* bare AlN(10-10), surface N atom (bonded to 4 Al; 0.8 Å below the surface's top heavy atom; one of 6 alike): r2SCAN+rVV10 shortest bond length N-Al 1.83 Å, longest bond length N-Al 1.94 Å